DFT results

Ti(C6H6) adsorbed on the TiSi2 (131) facet terminated by silicon and titanium (C54 structure, a axis shortest, c axis longest) / r²SCAN+rVV10//rev-vdW-DF2 (remark: the same calculation in rev-vdW-DF2 missed its lab check) / formation energy (against Ti(s), CH4(g) and H2(g)): 4.97 eV
CH2CH2I on Mo(110) with 8.9 preadsorbed Cl atoms per nm², surface cell area 1.12 nm² / r²SCAN+rVV10//rev-vdW-DF2 (remark: the same calculation in rev-vdW-DF2 missed its lab check on clean surfaces; the layer rearranges into a higher form than its reference, and a lower one may exist) / formation energy (against CH4(g), HI(g) and H2(g)): 2.40 eV